Task: estimate the LDA result for orthorhombic PdRbCsH<sub>2</sub> in #63.
Answer: energy of mixing from Cs2PdH2 and Rb2PdH2 in the I4/mmm structure 5.618 meV/atom

Task: estimate the SCAN result for orthorhombic Pd<sub>2</sub>Rb<sub>3</sub>CsH<sub>4</sub> in #38 (remark: doubtful: it includes the strain energy of another functional's geometry).
Answer: energy of mixing from Cs2PdH2 and Rb2PdH2 in the I4/mmm structure 5.511 meV/atom